Computed values

Q: What does r2SCAN+SOC give for Y₂C electride(11-20) surface (slab thickness = 10.7 Å)?
A: The density of states within about 0.2 eV of the Fermi level is 0.818 states/eV per atom.

Task: estimate the WC result for Sn₃Ge₁₃ [Cm, monoclinic].
Answer: calculated gap between filled and empty levels 0.000 eV

Q: What does BEEF-vdW give for KRhSe₂ [R3m, rhombohedral]?
A: The calculated widest gap near the Fermi level is 0.749 eV and the calculated gap between filled and empty levels is 0.749 eV.

Q: What does r²SCAN give for TiVCrMn(1 1 0) surface [P4mm, tetragonal] (slab thickness = 8.2 Å) (remark: doubtful: the cells may be in different spin or electronic states, so their differences needn't come from the stated change)?
A: The distance between the film's outermost nuclei is 6.296 Å and the shortest distance between two atoms is 2.354 Å.